Computed values

[rVV10] Cu2TeBr6 (No. 148), under uniaxial strain of -2.4% in the [1-100] direction (remark: without LO-TO splitting): highest Γ-point phonon frequency = 201 cm⁻¹
[PBEsol] Pt5Al (P-62m): min. optical phonon freq. at Γ (imag. as negative) = 70.68 cm⁻¹
[EAM (force field)] WMo2Pt (P4/mmm): min. optical phonon freq. at Γ (imag. as negative) = 81.39 cm⁻¹
[r2SCAN] RbCrS2 (No. 160): magnetic moment = 0.75 μB/atom
[r2SCAN] MgRuPb2O6 (No. 12) (remark: doubtful): modulus of rigidity (Hill average) = 59.20 GPa, Young's modulus (Voigt–Reuss–Hill average) = 155.7 GPa, ν_H = 0.315, v_L (polycrystal) = 5.057 km/s, transverse sound velocity v_t of the polycrystalline aggregate = 2.626 km/s, Debye temperature Θ_D from the average sound velocity = 379.1 K
[PBEsol] BaPtTlSn2 (No. 44): compression modulus = 63 GPa
[PBEsol on HSE06 bands + spin-orbit coupling] CdZnTe2 (P3m1): spherically averaged electron mobility μ_n (300 K) = 1107 cm2/V·s, μ_n (⊥ c, T = 300 K) = 1102 cm2/V·s, μ_e along c at 300 K = 1116 cm2/V·s, hole mobility μ_h at 300 K (averaged over directions) = 145.3 cm2/V·s, 300 K ab-plane hole mobility μ_h = 184.4 cm2/V·s, mobility of holes in the c direction at 300 K = 67.01 cm2/V·s
[optB86b-vdW] Sc2GaAl3N6 (No. 156) (remark: doubtful: it includes the strain energy of another functional's geometry): enthalpy of formation = -1.41 eV/atom
[SevenNet-l3i5 (machine-learned potential)] La2Fe2Al2C (C2/m), +1.6% biaxial strain in the (001) plane: atomic volume = 18.9 A^3/atom
[r2SCAN] RbLaSnBr6 (P312), -1% biaxial strain in the (11-20) plane: elastic strain energy = 0.247 meV atom⁻¹, half-trace of the in-plane stress tensor (compression negative) = -0.094 GPa
[LAK] TaGe2 (tantalum digermanide) (No. 70): density of electronic states g(E) within roughly 0.2 eV on either side of the Fermi level = 0.287 states/eV per atom
[PET-MAD-S 1.6+D3(BJ) (machine-learned potential)] KGaSn (No. 194): C44 = 13.16 GPa, ν_H = 0.204, v_L (polycrystal) = 3.639 km/s, transverse sound velocity v_t of the polycrystalline aggregate = 2.219 km/s, Debye temperature Θ_D from the average sound velocity = 230.4 K
[r2SCAN] Sc2Ni2Ge (No. 71): enthalpy of formation = -0.68 eV/atom
[PBEsol] SrAl2Bi2 (P63/mmc): atomic volume = 31.6 A^3/atom
[r2SCAN] RbLiZnS2 (C2/c), +1.5% biaxial strain in the (100) plane: atomic volume = 22.6 A^3/atom
[revPBE0+SOC] Pb7STe6 (R-3m): calculated minimum direct band gap = 0.761 eV
[HSE06] CsRbLi2Te2 (No. 99): min. optical phonon freq. at Γ (imag. as negative) = 52.32 cm⁻¹
[HSE06] Ir7Cu (No. 225) (remark: doubtful): density of electronic states g(E) within roughly 0.2 eV on either side of the Fermi level = 0.707 states/eV per atom
[PBEsol] MgAgCl3 (No. 162): ε(0) = 6.9
[PBEsol] Ca6NiPd2In3 (No. 65): enthalpy of formation = -0.42 eV/atom
[SevenNet-0 (machine-learned potential)] ordered In0.5Al0.5N (No. 122), under uniaxial strain of -0.5% in the [001] direction: elastic strain energy = 0.113 meV atom⁻¹, uniaxial stress σ (positive in tension) = -0.541 GPa
[HISS] Nb4Ta3Mo2 (No. 164) (remark: doubtful): density of electronic states g(E) within roughly 0.2 eV on either side of the Fermi level = 0.860 states/eV per atom
[SCAN] Bi3Sb2Se (No. 164): enthalpy of formation = -0.01 eV/atom
[r2SCAN] MgCd2ZnSTe3 (No. 38): D_calc = 4.964 g/cm^3, mean nearest-neighbour distance = 2.631 Å, length of lattice vector a = 4.391 Å, unit cell dimension b = 8.913 Å, c-axis length = 12.47 Å, average of the 4 shortest interatomic distances from the Mg site = 2.718 Å